Crystal	Symmetry	System	Functional	Shortest helium-tantalum distance [Å]	Distance from He to the nearest ideal Ta lattice site (vacant) [Å]
Ta	P42/mnm	He trapped at a vacancy, the lowest of the inequivalent Ta sites, He next to 2 Ta	r2SCAN	2.01	0.84